Calculated properties

Crystal; Space group; System; Functional; Remark; Result
reaction Si2* → 2 Si* on Si-terminated Mo3Si(110); -; -; harmonic transition-state theory on r2SCAN+rVV10//rev-vdW-DF2; the same calculation in rev-vdW-DF2 missed its lab check on barriers; "log10 k_fwd (s⁻¹) at 200 °C 7.2; log10 k_fwd (s⁻¹) at 300 °C 8.2; log10 k_fwd (s⁻¹) at 400 °C 8.9; 300 °C reverse rate constant per site at unit coverages, log10(k/s⁻¹) 8.5"
Ir(111), with a quarter layer of O in fcc hollows (2×2); -; "C atom (in CO; bonded to O, and to O and Ir of the surface) of reacted dicobalt hexacarbonyl tert-butylacetylene (split into C10H10Co2O4 (on Ir), CO (on Ir and O) and CO2 (with O from the slab, with no bond to the surface)), coverage 0.98 per nm²"; r2SCAN on r2SCAN+rVV10 geometries; other products may be lower; "Q_Bader of C (ground state) 1.58 e; Bader charge of C with the core hole (hole charge included) 0.57 e; number of electrons gained by the adsorbate on core-hole formation from Bader analysis, which overestimates the charge transfer 1.51"
t-Hf0.5Zr0.5O2 (110) slab in vacuum (P42/nmc, 6 cation layers); -; indexed using lattice parameters 3.6, 3.6 and 5.2 Å, alternating planes of hafnium and zirconium, uptake of 3 H2O per 26 Å² cell on each face; HSE06 on r2SCAN+rVV10 geometries; the same calculation in r2SCAN+rVV10 missed its lab check; "surface energy σ (mean of both faces, relative to the crystal and free H2O at 0 K) -0.39 J/m^2; adsorption energy per H2O relative to the bare film (negative if favorable) -1.198 eV"
a Si dangling bond (backed by three Si) near the interface of SiO2 on Si0.75Ge0.25(001) strained to Si; -; 0.8 Å into the Si0.75Ge0.25 from interface 2, total charge 0, reaction: Si-H + H2O → Si-OH + H2; RPBE + transition-state theory with a kT/h prefactor; "one path at one site in one model; not checked against measurements"; "common logarithm of the forward rate coefficient in s⁻¹, with zero-point correction, at 125 °C 0.6; common logarithm of the forward rate coefficient in s⁻¹, with zero-point correction, at 400 °C 5.8; log10 of the backward rate constant in s⁻¹, including ZPE correction, at 125 °C -3.8; log10 of the backward rate constant in s⁻¹, including ZPE correction, at 400 °C 3.3"
SiH3CH3 adsorbed on Sc/Si-terminated ScSi(010) (axes c < a < b); -; -; detailed balance with unit sticking on rev-vdW-DF2; this method missed its lab check on binding energies; "log10 k_des (s⁻¹) at 200 °C 4.4; log10 k_des (s⁻¹) at 300 °C 6.4; log10 k_des (s⁻¹) at 400 °C 7.7"
aqueous-phase Ge-O bond scission by HF in the SiGe oxide model cluster Ge(OH)2F-OSiH3; -; explicit solvation by 3 further H2O, 1 mol dm⁻³ etchant, by an associative mechanism; PBE0-D3(BJ)/SMD//B3LYP-D4; "this method missed its lab check; the change with temperature is unreliable"; log10 of the pseudo-first-order Eyring rate constant per bond in s⁻¹ at 80 °C and 1 mol/L etchant 5.7
cyclo[CH2CH2CH2CHCH] adsorbed on Al/Rh-terminated RhAl(110); -; -; optB88-vdW//rev-vdW-DF2; the same calculation in rev-vdW-DF2 missed its lab check; "surface binding energy of the adsorbate, E_b (negative if bound) -1.14 eV; E_f (vs. CH4(g), H2(g)) 3.66 eV"
TiN (100), bare; -; "reaction HexSH → C6H13S* + H* (by S-H scission, on the surface's metal atoms; HexSH = hexanethiol), A = 1.16 nm² per cell"; r2SCAN+rVV10; not checked against measurements; adsorbed-product state energy with respect to the isolated reactants (with annealing of the surface) -1.74 eV
underdense amorphous InGaZnO4 of density 4.75 g/cm³; -; "O atom (bonded to 2 In and 2 Zn; 2.95 Å from the defect) at an O vacancy holding one H (charge -1; as H on metal; the missing O was bonded to 2 In, 1 Ga and 1 Zn; nearest metals Ga at 1.7 Å, Zn at 2.6 Å, In at 2.6 Å, In at 3.0 Å and Zn at 3.4 Å)"; LAK on r2SCAN geometries; "such values missed their lab check; a learned potential made the glass; it may ionize in a larger cell; metals trap two of the electrons, and in HSE06 such forms are almost never as stable as charge +1; includes a lasting rearrangement of the glass"; ¹⁷O C_Q 2.38 MHz
Si-terminated NiSi2(111) with one Ni atom 0.7 Å below the surface replaced by Hf; -; -; RPBE on rescaled rev-vdW-DF2 geometries; "the same calculation in rev-vdW-DF2 missed its lab check on pure metals; reference state: a whole plane shifted sideways, so it may depend on the slab's size; reference state: metastable, as a structure with a displaced host atom lies lower"; segregation energy ΔE_seg referenced to a like site 3.8 Å beneath the surface (negative values favour this site) -1.27 eV
ionizing electron–Rh(CO)(NH3) collision in the gas phase that yields the Rh(NH3) cation, a neutral CO fragment and 2 free electrons; -; -; ωB97M-V//ωB97X-D3(BJ); "not checked against measurements; unsure, as CCSD(T) disagrees"; thermochemical threshold E_th(0 K) 8.36 eV
pristine NiSi(010) in the Pnma setting with b as the smallest lattice parameter; -; "surface Si atom (bonded to 4 Ni and Si, and to Si of the adsorbate; 0.1 Å above the adsorbate-free surface's top heavy atom) beside reacted SiHCl3 (split into Cl2HSi (on Ni and Si) and Cl (on Si)), adsorbed at a surface density of 0.89 × 10¹⁴ per cm²"; RPBE ΔSCF on r2SCAN+rVV10 geometries; "its lab check passed, but had no case like this; the thin slab distorts; the surface is metastable, as it has a lower form; other products may be lower"; "BE(Si 2p3/2) relative to the Fermi edge with single-line experimental calibration 99.29 eV; Si 2p3/2 chemical shift referenced to the substrate's own Si 2p3/2 line -0.38 eV"
S substituting for Al at the coincidence interface of Al-terminated θ-CuAl2(001) with O-terminated α-quartz SiO2(0001); -; solute replacing the most open Al atom, one per 1.08 nm², 3:5 surface-cell coincidence, 15° rotation, strain on SiO2 3.5% and -0.4%; r2SCAN meta-GGA; "not checked against measurements; an idealized interface, with no sites tried inside the SiO2; the partner has distorted; the solute relaxes over 1 Å off that site"; solute segregation energy, referenced to a substitutional site in bulk CuAl2 (negative values favour segregation) -0.55 eV
hydroxylated monoclinic ZrO2(-111) surface (4.5 bridging OH/nm²); -; "N atom (in C6H4N3; bonded to N and C; accepting an H bond from O) of reacted benzotriazole (split into C6H4N3 (on Zr) and H (on O)), adsorbed at a surface density of 0.75 × 10¹⁴ per cm²"; r2SCAN on r2SCAN+rVV10 geometries; other products may be lower; "Q_Bader of N (ground state) -0.72 e; Bader charge of N with the core hole (hole charge included) -0.80 e; number of electrons gained by the adsorbate on core-hole formation from Bader analysis, which overestimates the charge transfer 0.20"
an extra Pt atom in amorphous Ta50Si20N30; -; relaxed from the largest voids, mean over sites; r2SCAN meta-GGA; a learned potential made the glass; "net Bader charge on Pt in the relaxed resting position -1.61 e; V_Bader(Pt) at the energy minimum 21.9 Å^3; local magnetic moment of Pt in the relaxed position 0.0 μ_B; relaxed NN distance around Pt 2.36 Å"
gaseous SF3Cl; -; name: chlorotrifluorosulfur; binary-encounter-Bethe (BEB) theory on Hartree-Fock orbitals with an ωB97M-V threshold; not checked against measurements; "electron-impact ionization rate constant (Maxwellian EEDF, T_e = 2 eV) 4e-17 m³/s; electron-impact ionization rate constant (Maxwellian EEDF, T_e = 3 eV) 5.2e-16 m³/s; electron-impact ionization rate constant (Maxwellian EEDF, T_e = 5 eV) 5e-15 m³/s; electron-impact ionization rate constant (Maxwellian EEDF, T_e = 10 eV) 3.6e-14 m³/s"
amorphous TiO2 surface bearing 4.1 OH groups per nm²; -; "tetrakis(dimethylamido)hafnium adsorbed on a full inhibitor layer of pyridine (bound by pyridine + H* → C5H6N*; 1.4 per nm²), A = 1.46 nm² per cell"; transition-state theory on HSE06-D3(BJ)//r2SCAN+rVV10; "not checked against measurements; one patch of a glass that a learned potential made; the reference layer relaxed to a lower form; with estimated vibrations"; "activation energy for molecular desorption from the Arrhenius equation at 250 °C 1.77 eV; log10 of the first-order rate constant for molecular desorption in s⁻¹ at 150 °C 1.9; log10 of the first-order rate constant for molecular desorption in s⁻¹ at 250 °C 6.0; log10 of the first-order rate constant for molecular desorption in s⁻¹ at 350 °C 8.7"
amorphous SiO2 surface bearing 4.1 OH groups per nm²; -; reaction O-H* + AlMe3 → O-AlMe2* + CH4 (AlMe3 = trimethylaluminium), A = 1.45 nm² per cell; optB88-vdW//r2SCAN+rVV10; "r2SCAN+rVV10 missed its lab check on barriers; one patch of a glass that a learned potential made; the slab has a lower form"; "activation barrier from the adsorbed state 0.15 eV; TS energy relative to separated reactants -0.94 eV"
mixed H/F-terminated Si(100)-(2×1), made from the one-H-per-dimer-atom surface by replacing 5.1 H per nm² with F; -; removal of one surface atom as SiF4(g), surface area of 1.18 nm² per cell; rev-vdW-DF2//r2SCAN+rVV10; "not checked against measurements; an upper bound"; minimum removal energy over the sites sampled, any ligands coming from the surface 4.02 eV
wurtzite BeO; P63mc; oxygen vacancy, charge +2, atom: O with 4 Be at 1.55 to 1.69 Å, 2.7 Å from the defect; PBEsol ΔSCF on r2SCAN geometries; such values missed their lab check; ΔE_B(O 1s) relative to the perfect crystal 1.47 eV
OSG network (SiCOH) of composition Si27C18O45H54 with 1.5 silicon atoms per CH3 group; -; one N2 molecule, bottleneck of one cell, d(center–nearest atom) = 1.8 Å in the unperturbed host, guest–host d_min = 2.45 Å for N···H; r2SCAN on r2SCAN+rVV10 geometries; "not checked against measurements; the glass is a bond-switching model; the gas only turns or shifts at the saddle; the top is approximate, as no saddle converged"; "permeation activation energy E_P (maximum along the most favorable pathway through the glass, measured from the free gas) 0.36 eV; percolation barrier for diffusion through the glass, measured from the deepest site 0.38 eV"
van der Waals heterostructure of monolayer SnSe2 on polar monolayer Ga2Se3 (α-In2Se3 structure); -; 1×1 cell on a 1×1 polar layer, mismatch taken up by the polar layer, as its dipole flips from pointing away from SnSe2 to pointing at it; rev-vdW-DF2; "not checked against measurements; rough, as the gap is nearly or fully closed"; "energy change per unit area 1.21 meV Å⁻²; variation of the valence band offset (VBO), taken as the edge of SnSe2 minus that of the polar layer -0.862 eV; change in conduction band alignment (CBM of SnSe2 referenced to the polar layer's CBM) -1.135 eV; mean electrostatic potential shift Δφ at the atoms of SnSe2 minus that at the atoms of the polar layer 0.794 V"
β-Si3N4; -; tantalum interstitial, charge -2, spin 1/2, about C1 symmetry, nucleus: Si with 4 N at 1.78 to 1.83 Å, 2.58 Å from the atom with the most spin; PBEsol on HSE06 geometries; "a lower, rearranged state exists; the isotropic part lacks core polarization"; "²⁹Si Fermi contact term 6.37 MHz; axial component b of the ²⁹Si hyperfine tensor (A∥ = a + 2b) -1.13 MHz"
bare m-HfO2(001) surface; -; "etch step (*Cl)3(*O)(*OH)HfCl → the surface without it + HfCl4(g) (HfCl4 leaving; once the site has reacted with 4 HCl), surface area of 1.06 nm² per cell"; r2SCAN+rVV10; the surface is metastable, as it has a lower form; ZPE correction to the reaction energy toward the non-interacting products -0.06 eV